| crystal | system | method | remark | result |
|---|---|---|---|---|
| amorphous Si3N4 with 4.3 NH2 and 4.3 NH per nm² | reaction [C2H3O2]* + Hf(OtBu)4 → OtBu* + [C2H3O2]Hf(OtBu)3 (Hf(OtBu)4 = tetrakis(tert-butoxo)hafnium) at a full inhibitor layer of acetic acid (bound by AcOH + NH2* → C2H3O2* + NH3; 4.3 per nm²), 1.16 nm² cell | optB88-vdW//r²SCAN+rVV10 | not checked against measurements; a higher saddle may lie on the way; from a constrained structure, not a true saddle; its edge-sharing tetrahedra may be unusually reactive; one patch of a glass that a learned potential made; the slab has a lower form | transition-state energy referenced to the reactants at infinite separation 1.44 eV |
| bare (100) face of TiN | reaction MoCl5 → MoCl5* (between the inhibitors) at a full inhibitor layer of benzotriazole (bound by benzotriazole → C6H4N3* + ½ H2; 5.0 per nm²), less one molecule per cell,, in-plane cell area 1.78 nm² | rev-vdW-DF2//r²SCAN+rVV10 | not checked against measurements; the top may be a constrained point on the way into the layer | transition-state energy referenced to the reactants at infinite separation 0.75 eV |
| organosilicate glass (SiCOH) with CH3/Si = 1/3 (Si₃₀C₁₀O₅₅H₃₀ model) | reaction Si-CH3 + NH3 → Si-NH2 + CH4 of one molecule with one Si-CH3 bond, one bond chosen as representative, 1.83 Å long, coordination 3 O + 1 C at the attacked Si and 3 H + 1 Si at the leaving C, angles to the bond at that C 109°, 111°, 112° | r²SCAN+rVV10 | barely checked against measurements; the glass is a bond-switching model; probably about 0.2 eV too low, to judge by coupled cluster on molecules | energy of the transition state with respect to the separated reactants (free molecule and glass) 2.18 eV; Ea (from the molecule's lowest state next to the bond) 2.58 eV |
| hydroxylated monoclinic ZrO₂(1̄11) facet bearing 4.5 bridging OH groups per square nanometer | reaction MoOF4 → MoOF3* + F*, in-plane cell area 1.33 nm² | r²SCAN+rVV10 | this method missed its lab check on barriers | transition-state energy referenced to the reactants at infinite separation -1.66 eV |